r²SCAN+rVV10 predicts that the (11-1) face of NaCuS2 (P21/c, no. 14) has a γ_surf of 0.5 J m-2.
r²SCAN gives the (210) face of MnFeSi2 (P21, no. 4) a γ_surf of 1.9 J m-2.
r²SCAN+rVV10 gives the (10-14) face of KLi2YI6 (R3, no. 146) a γ_surf of 0.2 J m-2.
r²SCAN gives the (11-20) face of Nb3Se4 (P63/m, no. 176) a γ_surf of 0.7 J m-2.
r²SCAN predicts that the (20-21) face of Mg2In (P-62m, no. 189) has a γ_surf of 0.7 J m-2.
r²SCAN predicts that the (221) face of β1-Ni3Si (spin-paired calculation) has a γ_surf of 2.4 J m-2.
r²SCAN gives the (112) face of BaPt2As2 (I4/mmm, no. 139) a γ_surf of 0.6 J m-2.
r²SCAN predicts that the (11-21) face of CaBeSbH (P3m1, no. 156) (remark: may be polar) has a γ_surf of 0.8 J m-2.
r²SCAN gives the (130) face of Fe5Co (Cmmm, no. 65) a γ_surf of 2.6 J m-2.
r²SCAN predicts that the (311) face of Ca6ZrS8 (Fm-3m, no. 225) has a γ_surf of 0.9 J m-2.
r²SCAN gives the (01-18) face of HfTi2MnCo8 (R3m, no. 160) a γ_surf of 2.6 J m-2.
r²SCAN+rVV10 gives the (110) face of LiSnSe2 (Cm, no. 8) (remark: perhaps lowered by a distortion) a γ_surf of 0.4 J m-2.
r²SCAN gives the (013) face of NbNiAl (Imma, no. 74) a γ_surf of 2.5 J m-2.
r²SCAN gives the (01-13) surface of Fe3Co4Ge2 (P-3m1) a γ_surf of 2.0 J m-2.
r²SCAN gives the (130) face of HfTiZnN (Cmcm, no. 63) a γ_surf of 2.0 J m-2.
r²SCAN predicts that the (201) surface of Ti8N5 (P-4m2) has a γ_surf of 2.2 J m-2.